Crystal, Space group, Case, Method, Change in volume [%]
GaN5O14, I-4, at 4.5 GPa, r²SCAN+D3(BJ), -15.80
WSnO5, "I4mm, tetragonal", at a pressure of 6 GPa, PBE, -5.381
Ti2CS, P63/mmc, at 2 GPa, PBE, -1.089
AlGa2ScN4, "P-42m, tetragonal", at a pressure of 4 GPa, PBEsol, -2.140
SbNbP2Cl2, "P-6m2, hexagonal", at a pressure of 0.5 GPa, PBE+D3(BJ), -1.606
TeMoO6, P4/mmm, at 5 GPa, PBE, -2.422
Mn3Mg2LiO8, "R3m, rhombohedral", at a pressure of 5 GPa, PBEsol, -3.005
Sb2S2Te, "I4/mmm, tetragonal", at a pressure of 6 GPa, r2SCAN, -8.953
ordered Sn0.0625Si0.4375Ge0.5, "P-4m2, tetragonal", at a pressure of 6 GPa, PBEsol, -6.454
ordered GaTe0.5Se0.5, "P-6m2, hexagonal", at a pressure of 2 GPa, PBE+D3(BJ), -5.585
TaNbCN, P3m1, at 2.5 GPa, PBEsol, -0.728
hexagonal Laves phase Cr2Ta, -, at a pressure of 15 GPa, PBEsol, -5.042